DFT results

Formula; Space group; Theory; Remark; Result
Ca₂Rh₃Sb; No. 166; r2SCAN, intrinsic part, bands filled at 300 K; -; "r2SCAN spin Hall conductivity with spin polarization parallel to the spin current 347 ħ/e S/cm; spin-Hall conductivity (SHC) at the r²SCAN level 64 ħ/e S/cm"
WRu3; P-6m2; r2SCAN, intrinsic part, bands filled at 300 K; -; "r2SCAN spin Hall conductivity with spin polarization parallel to the spin current 296 ħ/e S/cm; spin-Hall conductivity (SHC) at the r²SCAN level 176 ħ/e S/cm"
LiIrTe; No. 194; r2SCAN, intrinsic part, bands filled at 300 K; -; "r2SCAN spin Hall conductivity with spin polarization parallel to the spin current 195 ħ/e S/cm; spin-Hall conductivity (SHC) at the r²SCAN level 663 ħ/e S/cm"
Ta₃Mo₄Sb; No. 146; r2SCAN, intrinsic part, bands filled at 300 K; -; "r2SCAN spin Hall conductivity with spin polarization parallel to the spin current 315 ħ/e S/cm; spin-Hall conductivity (SHC) at the r²SCAN level -694 ħ/e S/cm"
HfWTe; No. 129; r2SCAN, intrinsic part, bands filled at 300 K; -; "r2SCAN spin Hall conductivity with spin polarization parallel to the spin current 299 ħ/e S/cm; spin-Hall conductivity (SHC) at the r²SCAN level -259 ħ/e S/cm"
HfTa₉Nb₂C₆; No. 8; r2SCAN, intrinsic part, bands filled at 300 K; -; "r2SCAN spin Hall conductivity with spin polarization parallel to the spin current 319 ħ/e S/cm; spin-Hall conductivity (SHC) at the r²SCAN level -911 ħ/e S/cm"
TiTa₁₀Nb₃C₇; No. 143; r2SCAN, intrinsic part, bands filled at 300 K; -; "r2SCAN spin Hall conductivity with spin polarization parallel to the spin current 226 ħ/e S/cm; spin-Hall conductivity (SHC) at the r²SCAN level -1282 ħ/e S/cm"
Cu7Ni2Te12; P-31m; r2SCAN, intrinsic part, bands filled at 300 K; two meshes differ by 15; r2SCAN spin Hall conductivity with spin polarization parallel to the spin current 26 ħ/e S/cm
WRh₂; No. 62; r2SCAN, intrinsic part, bands filled at 300 K; -; "r2SCAN spin Hall conductivity with spin polarization parallel to the spin current 158 ħ/e S/cm; spin-Hall conductivity (SHC) at the r²SCAN level 152 ħ/e S/cm"
Ta₄OsSb₄; No. 87; r2SCAN, intrinsic part, bands filled at 300 K; -; "r2SCAN spin Hall conductivity with spin polarization parallel to the spin current 37 ħ/e S/cm; spin-Hall conductivity (SHC) at the r²SCAN level -128 ħ/e S/cm"
Ti₃W; No. 11; r2SCAN, intrinsic part, bands filled at 300 K; -; "r2SCAN spin Hall conductivity with spin polarization parallel to the spin current 238 ħ/e S/cm; spin-Hall conductivity (SHC) at the r²SCAN level -124 ħ/e S/cm"
HfTa2N; P4/nmm; r2SCAN, intrinsic part, bands filled at 300 K; -; "r2SCAN spin Hall conductivity with spin polarization parallel to the spin current 216 ħ/e S/cm; spin-Hall conductivity (SHC) at the r²SCAN level -584 ħ/e S/cm"
cubic NbN; -; r2SCAN, intrinsic part, bands filled at 300 K; -; "r2SCAN spin Hall conductivity with spin polarization parallel to the spin current 0 ħ/e S/cm; spin-Hall conductivity (SHC) at the r²SCAN level -155 ħ/e S/cm"
W₅Mo; No. 164; r2SCAN, intrinsic part, bands filled at 300 K; -; "r2SCAN spin Hall conductivity with spin polarization parallel to the spin current 8 ħ/e S/cm; spin-Hall conductivity (SHC) at the r²SCAN level -700 ħ/e S/cm"
InTe; Fm-3m; r2SCAN, intrinsic part, bands filled at 300 K; -; "r2SCAN spin Hall conductivity with spin polarization parallel to the spin current 0 ħ/e S/cm; spin-Hall conductivity (SHC) at the r²SCAN level 53 ħ/e S/cm"
MgPtH; P-6m2; r2SCAN, intrinsic part, bands filled at 300 K; -; "r2SCAN spin Hall conductivity with spin polarization parallel to the spin current 245 ħ/e S/cm; spin-Hall conductivity (SHC) at the r²SCAN level 403 ħ/e S/cm"